DFT results

Ge5 P6 Si1, atomically thin sheet / DFT (PBE) / E_vac − E_CBM: 3.57 eV
MoSi2-type OsAl2, at a (001) biaxial strain of -1.6% / DFT (PBE) / computed largest energy gap near the Fermi level: 0.378 eV / computed ε(lowest unoccupied) − ε(highest occupied): 0.378 eV
triclinic O2 Si1 (No. 1), neutral oxygen monovacancy (V_O) (site 6 of 8), 24-atom host supercell, Si-rich regime / DFT (PBEsol) / ΔEf: 1.03 eV
Mg3H2Cl4 (I4/mmm), (100) surface, 7.3 Å film / PBE+D3 (remark: doubtful: it includes the strain energy of another functional's geometry) / surface energy σ: 0.29 J/m2
Li4H8O4Br3Cl (Pm) / DFT (PBEsol) / εs: 8.8
monoclinic Mg1 O2 Zn1 (No. 6) / DFT (PBE) / cell length a: 5.693 Å / unit-cell parameter b: 3.301 Å / c-axis length: 10.46 Å / conventional unit-cell parameter β: 90.00 °
boron subarsenide (B6As), (10-11) surface plane, film thickness 9.7 Å / DFT (PBEsol) / E_vac − E_CBM: 5.29 eV
tetragonal H1 Li4 N1 (No. 88), (110) surface plane, film thickness 6.8 Å / DFT (r2SCAN) / ionization potential (IP): 3.42 eV
tetragonal As1 Mo1 Si1 (No. 129), silicon-site antimony (Sb_Si), site fraction 1/8 / PW91 / density of electronic states g(E) within roughly 0.4 eV on either side of the Fermi level: 0.548 states/eV per atom
Cd1 I2, cadmium-site aluminum (Al_Cd) in a sheet, biaxial strain ε∥ = +2.25%, Al doping level 8.33% / DFT (PBE) / WF: 3.90 eV
orthorhombic Hf3 O8 Si1 (No. 65), (010) surface plane, film thickness 9.9 Å / PBE0@PBE / computed minimum direct band gap: 4.776 eV
orthorhombic PtSi (Pnma), (001) surface, 9.0 Å film / DFT (r2SCAN) / surface energy σ: 1.62 J/m2
orthorhombic As2 Ga5 P1 Sb2 (No. 44) / PET-MAD-S 1.6 (machine-learned potential) / ΔHf: -0.34 eV atom⁻¹
tetragonal Ge1 N8 Si5 (No. 82), neutral nitrogen monovacancy (V_N) (next to 1 Ge and 2 Si), 28-atom supercell / DFT (PBE) / average displacement of first-nearest-neighbor atoms away from the defect site: -0.084 Å / largest displacement magnitude among host-lattice atoms: 0.342 Å
gamma-InSe / PBE0@PBE / computed E_gap: 1.45 eV [experiment: band gap = 1.25 eV (γ, single crystal, 298 K, PL peak energy, exfoliated multilayer flake about 20 nm thick, photoluminescence)]
rhombohedral Au3 K1 Rb2 Sb2 (No. 166), neutral rubidium monovacancy (V_Rb), 32-atom supercell / PBE+D3(BJ) / computed largest energy gap near the Fermi level: 0.793 eV / computed ε(lowest unoccupied) − ε(highest occupied): 0.000 eV
trigonal Au1 Cu2 Ni6 Sn3 (No. 164), (10-10) surface plane, film thickness 10.9 Å / r2SCAN+rVV10 / WF: 4.68 eV
tetragonal Ge1 Mg1 P2 (No. 122), (110) surface plane, film thickness 6.1 Å / DFT (PBEsol) / ionization potential (IP): 5.31 eV
rhombohedral Ga1 In1 Se2 (No. 160), atomically thin sheet, number of layers: 1 / PBE+D3(BJ) / energy of cleavage: 0.31 J/m2
NiAl2 (P21/m) / DFT (PBE) / shortest interatomic distance d_min: 2.487 Å
cubic Ag8 O1 S3 (No. 216) / SevenNet-l3i5+D3(BJ) (machine-learned potential) / maximum zone-centre vibrational frequency of the computational cell: 417.7 cm^-1
orthorhombic Hf1 O8 Si2 Sn1 (No. 42) / DFT (r2SCAN) (remark: doubtful: the cell and its end members may not have kept one structure) / mixing enthalpy with respect to Fmmm HfSiO4 and Fmmm SnSiO4: -11.66 meV atom⁻¹
ZrTaC2 (P4/mmm) / DFT (r2SCAN) / density of electronic states g(E) within roughly 0.4 eV on either side of the Fermi level: 0.239 states/eV per atom
trigonal Cd1 Mn3 Te4 (No. 164), (10-10) surface plane, film thickness 3.7 Å / DFT (PBE) (remark: not the ground state) / magnetization M: 1.55 Bohr magnetons per atom